With a mean-field microkinetic model on r²SCAN+rVV10//rev-vdW-DF2 (worse than guessing on published processes), we obtain for the thermal ALD cycle W(CO)6 / purge / H2O / purge for W on W(110) (doses: 10 Pa for 2 s then 100 Pa for 10 s, with 5 s purges) (remark: this model missed its lab check; the model has no sink for the precursor's carbon, so any that stays limits growth; saturation is unsure, as dense layers rebuild the surface; no growth of W, with solid WO2 favoured; that may be false, as this functional puts deposition too far uphill) a net W growth per cycle (100 °C) of 0.00 atoms/nm².